Calculated properties

Q: What does DFT (r2SCAN) give for Sr7MnRh8Te8O48 (C2)?
A: The bulk modulus B0 is 104 GPa.

Q: What does DFT (r2SCAN) give for Ni3Si (Pm-3m)?
A: The bulk modulus B0 is 241 GPa.

Q: What does DFT (r2SCAN) give for ZrNbSb (Pnma)?
A: The bulk modulus B0 is 143 GPa.

Task: estimate the DFT (r2SCAN) result for Ho2Mn2Co15 (R-3m).
Answer: bulk modulus B0 158 GPa

Task: estimate the DFT (r2SCAN) result for CdZn4Te4S (Imm2).
Answer: bulk modulus B0 52 GPa

Q: What does DFT (r2SCAN) give for RbMgBO3 (P213)?
A: The bulk modulus B0 is 62 GPa.

Task: estimate the DFT (r2SCAN) result for Rb24Pb7SnF48 (P-1).
Answer: bulk modulus B0 24 GPa

Q: What does DFT (r2SCAN) give for Mg4VO5 (R-3m)?
A: The bulk modulus B0 is 171 GPa.